Calculated properties

K4PaNb3O12 (space group Im-3m)
functional: r2SCAN shifted to the HSE06 gap
RI (long-wavelength limit): 2.17
clamped-ion dielectric permittivity ε(∞): 4.69
n(589 nm): 2.25
νd: 18
lowest photon energy with direct absorption coefficient α_dir ≥ 1 μm⁻¹: 3.87 eV
calculated offset of the absorption onset above the band gap: 0.43 eV